optB88-vdW//rev-vdW-DF2 run on the reaction chd* → cyclo[CH2CHCHCHCHCH]* + H* on Mo(110) precovered with 1.7 C6H6 per nm², 1.75 nm² cell, chd: 1,3-cyclohexadiene (remark: the same calculation in rev-vdW-DF2 missed its lab check on clean surfaces' barriers) finished: ETS − EIS, with the adsorbed reactant as initial state = 0.19 eV
optB88-vdW//rev-vdW-DF2 run on the reaction Ir(acac)(CO)* → Ir(acac)* + CO* on Si-terminated IrSi(011) (axes b < a < c), acac: acetylacetonate (remark: the same calculation in rev-vdW-DF2 missed its lab check) finished: ETS − EIS, with the adsorbed reactant as initial state = 1.49 eV
RPBE//rev-vdW-DF2 run on CHCHC* → C₂H₂* + C* on Al-terminated NiAl(100) finished: ETS − EIS, with the adsorbed reactant as initial state = 1.02 eV
r2SCAN+rVV10//rev-vdW-DF2 run on Co(CH₃N(CH₂)CH₂CH₂N(CH₃)CH₃)* → Co* + CH₃N(CH₂)CH₂CH₂N(CH₃)CH₃* on Co/Si-terminated CoSi₂(110) (remark: the same calculation in rev-vdW-DF2 missed its lab check; an earlier saddle may be higher) finished: ETS − EIS, with the adsorbed reactant as initial state = 0.65 eV
r2SCAN+rVV10//rev-vdW-DF2 run on the reaction H2* → 2 H* on Al-terminated Al3Ta(110) precovered with 6.5 I per nm², 1.4 nm² cell (remark: the same calculation in rev-vdW-DF2 missed its lab check on clean surfaces' barriers; the layer has a lower arrangement that the search missed; the layer rearranges into a higher form than its reference, and a lower one may exist; the saddle is mainly another motion than the bond's breaking) finished: ETS − EIS, with the adsorbed reactant as initial state = 0.86 eV, transition-state energy relative to the gas-phase reactant = 0.82 eV
r2SCAN+rVV10//rev-vdW-DF2 run on splitting of surface-bound CH₃CHCH₃ into surface-bound CH₃CCH₃ and one hydrogen adatom on the nickel/silicon-terminated (010) face of NiSi (b the shortest axis, c the longest) (remark: the same calculation in rev-vdW-DF2 missed its lab check) finished: ETS − EIS, with the adsorbed reactant as initial state = 1.19 eV
RPBE//rev-vdW-DF2 run on the reaction CCCH2CH2CHO* → CCCH2CH2CO* + H* on Ir(100) finished: ETS − EIS, with the adsorbed reactant as initial state = 0.01 eV
rev-vdW-DF2 run on *AlH₂Cl → *AlHCl + *H on the Al/Ru-terminated RuAl(110) facet (remark: this method missed its lab check) finished: ETS − EIS, with the adsorbed reactant as initial state = 0.02 eV, transition-state energy relative to the gas-phase reactant = -3.81 eV
optB88-vdW//rev-vdW-DF2 run on RhF₆* → RhF₅* + F* step on RhSi(011) with Si termination, MnP prototype, axes b < a < c, and 7.6 I per nm² preadsorbed, 1.58 nm² surface supercell (remark: the same calculation in rev-vdW-DF2 missed its lab check on clean surfaces' barriers; the layer rearranges into a higher form than its reference, and a lower one may exist) finished: ETS − EIS, with the adsorbed reactant as initial state = 0.26 eV, ETS(covered) − ETS(clean), both relative to the gas phase = 2.04 eV
r2SCAN+rVV10//rev-vdW-DF2 run on reaction Zr(C₂H₅)I₃* → Zr(C₂H₄)I₃* + H* on Al-terminated D023-ZrAl₃(110) (remark: the same calculation in rev-vdW-DF2 missed its lab check; the barrier may be too low, as DFT didn't follow the whole path) finished: ETS − EIS, with the adsorbed reactant as initial state = 0.70 eV
RPBE//rev-vdW-DF2 run on HN(CH₃)₂* → N(CH₃)₂* + H*, Al/Cu-terminated θ-CuAl₂(101) finished: ETS − EIS, with the adsorbed reactant as initial state = 1.12 eV, transition-state energy relative to the gas-phase reactant = 0.66 eV
rev-vdW-DF2 run on scission of Mo(CO)₆* into Mo(CO)₅* and CO* on Si-terminated MoSi₂ (112) in its tetragonal form, precovered with 4.8 H atoms per nm², 1.65 nm² surface supercell (remark: this method missed its lab check on clean surfaces' barriers) finished: ETS − EIS, with the adsorbed reactant as initial state = 0.65 eV
RPBE//rev-vdW-DF2 run on reaction Hf(N(CH3)2)2(NH3)(Cp)* → Hf(HN(CH3)2)(N(CH3)2)(NH2)(Cp)* on Hf/N-terminated HfN(100) (remark: a much lower path may exist; further bonds break past the saddle) finished: ETS − EIS, with the adsorbed reactant as initial state = 1.12 eV
optB88-vdW//rev-vdW-DF2 run on the reaction H2* → 2 H* on Si-terminated PtSi(011) (axes b < a < c) precovered with 12.7 Pt per nm², 1.58 nm² cell (remark: the same calculation in rev-vdW-DF2 missed its lab check on clean surfaces' barriers; the surface itself rearranges; the layer rearranges into a lower form than its reference; it may split as it lands; the layer has a lower arrangement that the search missed; counts from the reactant's rearranged layer; the layer is metastable) finished: ETS − EIS, with the adsorbed reactant as initial state = 0.06 eV
rev-vdW-DF2 run on reaction Rh(cod)(Cp)* → Rh(cod)* + (Cp)* on Rh(211) precovered with 11.2 H per nm², 1.78 nm² cell, cod: 1,5-cyclooctadiene (remark: this method missed its lab check on clean surfaces' barriers; an adsorbate's ring lies on the surface, and has nearly left its metal; the barrier may be too high, as the path starts above the reactants' lowest state) finished: ETS − EIS, with the adsorbed reactant as initial state = 0.85 eV
rev-vdW-DF2 run on Si₂H₆* dissociation into SiH₃SiH₂* and H* on Si-terminated Mo₃Si(110) with 5.9 preadsorbed I atoms per nm², 1.35 nm² surface supercell (remark: this method missed its lab check on clean surfaces' barriers; it may split as it lands; getting through the layer probably has a higher barrier) finished: ETS − EIS, with the adsorbed reactant as initial state = 0.43 eV